Simulation summary

1. amorphous InGaZnO4 of low density (5.53 g/cm³), Ga atom (bonded to 4 O; 3.82 Å from the defect) at an O vacancy (charge +2; the missing O was bonded to 1 Ga and 2 Zn; nearest metals Zn at 2.3 Å, Ga at 2.3 Å, Ga at 3.0 Å, Zn at 3.2 Å and Ga at 3.8 Å): r2SCAN (remark: such values missed their lab check; a learned potential made the glass; includes a lasting rearrangement of the glass) quadrupole interaction constant C_Q of the ⁷¹Ga nucleus -20.5 MHz, asymmetry parameter η of the electric field gradient tensor 0.43